Calculated properties

| Formula | System | Theory | Lowest Hirshfeld spin population among the hydroxide ligands | Highest sum of Hirshfeld atomic spin populations over one hydroxo ligand |
|---|---|---|---|---|
| gaseous Nb(NtBu)(OH)3⁺ | doublet, cation of: (tert-butylimido)trihydroxoniobium | ωB97X-D3(BJ) | -0.01 | 0.04 |
| gaseous GeH(OH)3⁺ | doublet, cation of: trihydroxygermane | ωB97X-D3(BJ) | 0.00 | 0.50 |
| gaseous GeO(OH)2⁻ | doublet, anion of: dihydroxooxogermanium | ωB97X-D3(BJ) | 0.08 | 0.10 |
| gaseous Ti(NMe2)(OH)3⁻ | doublet, anion of: (dimethylamido)trihydroxotitanium | ωB97X-D3(BJ) | 0.01 | 0.04 |
| gaseous VO(OH)3⁻ | doublet, anion of: trihydroxooxovanadium | ωB97X-D3(BJ) | 0.01 | 0.04 |